Computed values

Q: What does r2SCAN+rVV10 with HSE06 band edges give for α-CaF2(111) on top of tetragonal Ba2TiSi2O8(100)?
A: The valence band offset ΔE_v (positive if lower in the substrate) is -1.93 eV and the conduction band offset ΔE_c (positive if lower in the substrate) is 1.70 eV.

Q: What does r2SCAN+rVV10 with HSE06 band edges give for TiO2(100) [P4_2/mnm] on top of cubic BaSnO3(100)?
A: The valence band offset ΔE_v (positive if lower in the substrate) is 0.204 eV and the conduction band offset ΔE_c (positive if lower in the substrate) is 0.994 eV.

Task: estimate the r2SCAN+rVV10 with HSE06 band edges result for cubic ZnGa2O4(100) on top of monoclinic Ga2O3(100).
Answer: valence band offset ΔE_v (positive if lower in the substrate) -1.67 eV and conduction band offset ΔE_c (positive if lower in the substrate) -1.41 eV

Q: What does r2SCAN+rVV10 with HSE06 band edges give for Fm-3m Cs2GeF6(111) on P21/m V2O5(001)?
A: The valence band offset ΔE_v (positive if lower in the substrate) is 0.267 eV and the conduction band offset ΔE_c (positive if lower in the substrate) is 6.23 eV.

Task: estimate the r2SCAN+rVV10 with HSE06 band edges result for tetragonal MgF2(101) on top of TiO2(101) [P4_2/mnm], lattice match 3.
Answer: valence band offset ΔE_v (positive if lower in the substrate) -2.98 eV and conduction band offset ΔE_c (positive if lower in the substrate) 3.27 eV

Q: What does r2SCAN+rVV10 with HSE06 band edges give for P41212 TeO2(101) on P41212 SiO2(101)?
A: The valence band offset ΔE_v (positive if lower in the substrate) is 1.80 eV and the conduction band offset ΔE_c (positive if lower in the substrate) is -1.63 eV.

Q: What does r2SCAN+rVV10 with HSE06 band edges give for hexagonal K3Sb(0001) on top of hexagonal K3Bi(0001)?
A: The valence band offset ΔE_v (positive if lower in the substrate) is -0.384 eV and the conduction band offset ΔE_c (positive if lower in the substrate) is 0.314 eV.

Task: estimate the r2SCAN+rVV10 with HSE06 band edges result for cubic Ge(100) on top of orthorhombic MgSiN2(100).
Answer: valence band offset ΔE_v (positive if lower in the substrate) 2.42 eV and conduction band offset ΔE_c (positive if lower in the substrate) -2.50 eV

Q: What does r2SCAN+rVV10 with HSE06 band edges give for cubic RbF(100) on top of cubic MgSe2(100)?
A: The valence band offset ΔE_v (positive if lower in the substrate) is -2.11 eV and the conduction band offset ΔE_c (positive if lower in the substrate) is 2.96 eV.

Task: estimate the r2SCAN+rVV10 with HSE06 band edges result for hexagonal BN(0001) on top of rhombohedral Sb2Te2Se(0001).
Answer: valence band offset ΔE_v (positive if lower in the substrate) -1.71 eV and conduction band offset ΔE_c (positive if lower in the substrate) 3.60 eV

Task: estimate the r2SCAN+rVV10 with HSE06 band edges result for Fm-3m CaSe(100) on P63mc BeO(10-10).
Answer: valence band offset ΔE_v (positive if lower in the substrate) 2.92 eV and conduction band offset ΔE_c (positive if lower in the substrate) -3.83 eV

Q: What does r2SCAN+rVV10 with HSE06 band edges give for Fm-3m MgO(100) on Fdd2 Ba3P4(110)?
A: The valence band offset ΔE_v (positive if lower in the substrate) is -2.92 eV and the conduction band offset ΔE_c (positive if lower in the substrate) is 2.70 eV.

Task: estimate the r2SCAN+rVV10 with HSE06 band edges result for 4H-CdBr2(0001) [4H polytype] on top of tetragonal PbTiO3(100).
Answer: valence band offset ΔE_v (positive if lower in the substrate) -1.82 eV and conduction band offset ΔE_c (positive if lower in the substrate) -0.791 eV

Task: estimate the r2SCAN+rVV10 with HSE06 band edges result for olivine-type BeAl2O4(101) on top of monoclinic ScAl3N4(010) [wurtzite (11-20)].
Answer: valence band offset ΔE_v (positive if lower in the substrate) -1.39 eV and conduction band offset ΔE_c (positive if lower in the substrate) 1.97 eV

Task: estimate the r2SCAN+rVV10 with HSE06 band edges result for orthorhombic LaOS(111) on top of triclinic In4Sn3O12(001).
Answer: valence band offset ΔE_v (positive if lower in the substrate) 2.61 eV and conduction band offset ΔE_c (positive if lower in the substrate) 2.34 eV

Q: What does r2SCAN+rVV10 with HSE06 band edges give for Fm-3m AgCl(110) on Im-3 IrP3(110), fit 2?
A: The valence band offset ΔE_v (positive if lower in the substrate) is -1.74 eV and the conduction band offset ΔE_c (positive if lower in the substrate) is -0.0755 eV.

Task: estimate the r2SCAN+rVV10 with HSE06 band edges result for rhombohedral NaLuS2(0001) on top of rhombohedral RbDyO2(0001), lattice match 2 (remark: 4f levels left out).
Answer: valence band offset ΔE_v (positive if lower in the substrate) 0.668 eV and conduction band offset ΔE_c (positive if lower in the substrate) -1.12 eV

Q: What does r2SCAN+rVV10 with HSE06 band edges give for Pnma LaRhO3(001) on P31c Ge3N4(10-10)?
A: The valence band offset ΔE_v (positive if lower in the substrate) is -0.816 eV and the conduction band offset ΔE_c (positive if lower in the substrate) is -2.49 eV.

Task: estimate the r2SCAN+rVV10 with HSE06 band edges result for P3121 GeO2(10-10) on C2/m NiPS3(001).
Answer: valence band offset ΔE_v (positive if lower in the substrate) -2.78 eV and conduction band offset ΔE_c (positive if lower in the substrate) -0.342 eV

Task: estimate the r2SCAN+rVV10 with HSE06 band edges result for cubic ScN(100) on top of orthorhombic AlGaN2(010) [wurtzite (10-10)].
Answer: valence band offset ΔE_v (positive if lower in the substrate) 1.78 eV and conduction band offset ΔE_c (positive if lower in the substrate) -1.68 eV

Q: What does r2SCAN+rVV10 with HSE06 band edges give for orthorhombic Na2S5(110) on top of tetragonal BaTiO3(110)?
A: The valence band offset ΔE_v (positive if lower in the substrate) is 1.52 eV and the conduction band offset ΔE_c (positive if lower in the substrate) is 1.02 eV.

Q: What does r2SCAN+rVV10 with HSE06 band edges give for Fm-3m MgO(100) on I4/mmm Ba2PbO4(112), fit 2?
A: The valence band offset ΔE_v (positive if lower in the substrate) is 0.669 eV and the conduction band offset ΔE_c (positive if lower in the substrate) is 4.95 eV.

Task: estimate the r2SCAN+rVV10 with HSE06 band edges result for cubic NaF(100) on top of tetragonal TlAlF4(001).
Answer: valence band offset ΔE_v (positive if lower in the substrate) -1.78 eV and conduction band offset ΔE_c (positive if lower in the substrate) 1.80 eV

Task: estimate the r2SCAN+rVV10 with HSE06 band edges result for orthorhombic Ag2SeO4(011) on top of orthorhombic Sr2Nb2O7(010).
Answer: valence band offset ΔE_v (positive if lower in the substrate) 0.999 eV and conduction band offset ΔE_c (positive if lower in the substrate) -1.02 eV

Q: What does r2SCAN+rVV10 with HSE06 band edges give for 4H-CdBr2(0001) [4H polytype] on top of hexagonal YSF(0001)?
A: The valence band offset ΔE_v (positive if lower in the substrate) is -1.28 eV and the conduction band offset ΔE_c (positive if lower in the substrate) is -0.928 eV.

Task: estimate the r2SCAN+rVV10 with HSE06 band edges result for cubic BaS(100) on top of cubic ScAuSn(110), lattice match 2.
Answer: valence band offset ΔE_v (positive if lower in the substrate) -2.91 eV and conduction band offset ΔE_c (positive if lower in the substrate) 0.00384 eV

Q: What does r2SCAN+rVV10 with HSE06 band edges give for cubic ZnS(110) on top of monoclinic HfSe3(001)?
A: The valence band offset ΔE_v (positive if lower in the substrate) is -0.410 eV and the conduction band offset ΔE_c (positive if lower in the substrate) is 2.17 eV.

Q: What does r2SCAN+rVV10 with HSE06 band edges give for trigonal SnS2(0001) on top of cubic ZrO2(111)?
A: The valence band offset ΔE_v (positive if lower in the substrate) is 0.179 eV and the conduction band offset ΔE_c (positive if lower in the substrate) is -2.53 eV.

Task: estimate the r2SCAN+rVV10 with HSE06 band edges result for tetragonal MgF2(100) on top of chalcopyrite CuBS2(103).
Answer: valence band offset ΔE_v (positive if lower in the substrate) -5.09 eV and conduction band offset ΔE_c (positive if lower in the substrate) 1.80 eV

Task: estimate the r2SCAN+rVV10 with HSE06 band edges result for hexagonal Na3Sb(10-10) on top of rhombohedral MgCN2(01-12).
Answer: valence band offset ΔE_v (positive if lower in the substrate) 2.99 eV and conduction band offset ΔE_c (positive if lower in the substrate) -1.15 eV

Q: What does r2SCAN+rVV10 with HSE06 band edges give for TiO2(100) [P4_2/mnm] on top of tetragonal GeO2(110), lattice match 4?
A: The valence band offset ΔE_v (positive if lower in the substrate) is 1.71 eV and the conduction band offset ΔE_c (positive if lower in the substrate) is 1.33 eV.

Task: estimate the r2SCAN+rVV10 with HSE06 band edges result for α-CaF2(111) on top of orthorhombic SrZnO2(100), lattice match 2.
Answer: valence band offset ΔE_v (positive if lower in the substrate) -4.68 eV and conduction band offset ΔE_c (positive if lower in the substrate) 0.957 eV